formula	case	method	conduction band minimum below the vacuum level [eV]
Hf2SnTiS8	sheet	PBE	5.8